When CdRbCsH₄ (Cmcm) is calculated with r2SCAN, the energy above hull is 41 meV/atom, the cohesive energy is 1.90 eV/atom and the density is 3.35 g/cm³.